Compound & System & Method & Remark & Initial-state O 1s binding energy relative to the average for oxygen in the defect-free film [eV] & Initial-state ΔBE(O 1s) vs. the same atom without the defect [eV] \\
\hline
amorphous InGaZnO₄ generated with a cooling rate of 270 K/ps & O atom (bonded to 1 In, 1 Ga and 1 Zn; 3.66 Å from the defect) at interstitial H (charge +1; as a hydroxyl; nearest metals Zn at 2.3 Å, In at 2.6 Å, Ga at 2.6 Å, Zn at 2.7 Å and In at 3.0 Å) & DFT-r2SCAN & not checked against measurements; a learned potential made the glass; without the cell's charged background, about 0.2 eV higher per unit of positive charge; with the core hole its sign may differ & -0.52 & 0.00 \\